DFT results

Q: What does r2SCAN with HSE06 band edges give for N on O's site in NaBa4Sb3O12 in Im-3m (site 12d at 0.25 0 0.5, in the growth that favours it most)?
A: The formation energy with Fermi level at valence band top (charge +1) is 2.02 eV, the formation energy with Fermi level at valence band top (charge 0) is 3.33 eV and the formation energy with Fermi level at valence band top (charge -1) is 5.33 eV.

Q: What does r2SCAN with HSE06 band edges give for an As vacancy defect (VAs) in As1 Mg2 N3 in Cmc21, orthorhombic (in equilibrium with the competing phases the host would decompose into) (remark: further charges may be stable)?
A: The formation energy with Fermi level at valence band top (charge +3) is 1.84 eV, the formation energy with Fermi level at valence band top (charge +2) is 2.62 eV, the formation energy with Fermi level at valence band top (charge +1) is 3.33 eV, the formation energy with Fermi level at valence band top (charge 0) is 5.62 eV, the formation energy with Fermi level at valence band top (charge -1) is 7.73 eV and the formation energy with Fermi level at valence band top (charge -2) is 11.41 eV.

Q: What does r2SCAN with HSE06 band edges give for an O vacancy defect (VO) in Cu1 Nb1 O3 in C2/m, monoclinic (Wyckoff 4i, x = 0.13, y = 0, z = 0.44, growth conditions giving the defect its lowest formation energy) (remark: further charges may be stable)?
A: The formation energy with Fermi level at valence band top (charge +2) is 0.41 eV and the formation energy with Fermi level at valence band top (charge 0) is 3.42 eV.

Q: What does r2SCAN with HSE06 band edges give for Li-site Mg (MgLi) in α-Li5AlO4 (Wyckoff position 8c at (0.17, 0.62, 0.61), growth conditions giving the defect its lowest formation energy)?
A: The formation energy with Fermi level at valence band top (charge +1) is -3.58 eV.

Q: What does r2SCAN with HSE06 band edges give for an O vacancy defect (VO) in β-Li3TaO4 (Wyckoff position 8f (0.2, 0.12, 0.37), at the chemical potential limit most favorable to the defect) (remark: further charges may be stable)?
A: The formation energy with Fermi level at valence band top (charge +2) is -6.21 eV, the formation energy with Fermi level at valence band top (charge +1) is -2.37 eV, the formation energy with Fermi level at valence band top (charge 0) is 2.32 eV, the formation energy with Fermi level at valence band top (charge -1) is 7.67 eV and the formation energy with Fermi level at valence band top (charge -2) is 13.27 eV.

Task: estimate the r2SCAN with HSE06 band edges result for O-site F (FO) in Cu2 O7 Sr4 in P21/c, monoclinic (Wyckoff position 4e at (0.31, 0.73, 0.19), chemical potentials fixed by the host's decomposition products) (remark: further charges may be stable).
Answer: formation energy with Fermi level at valence band top (charge +1) -0.59 eV, formation energy with Fermi level at valence band top (charge 0) 0.68 eV and formation energy with Fermi level at valence band top (charge -1) 3.45 eV

Q: What does r2SCAN+rVV10 with HSE06 band edges give for Mo in an interstitial position (Mo_i) in sphalerite ZnTe (at the chemical potential limit most favorable to the defect)?
A: The formation energy with Fermi level at valence band top (charge -3) is 11.70 eV.

Q: What does r2SCAN+rVV10 with HSE06 band edges give for N on Se's site in In2Se2S in I41md (in the growth that favours it most)?
A: The formation energy with Fermi level at valence band top (charge +1) is 2.42 eV, the formation energy with Fermi level at valence band top (charge 0) is 2.96 eV and the formation energy with Fermi level at valence band top (charge -1) is 4.13 eV.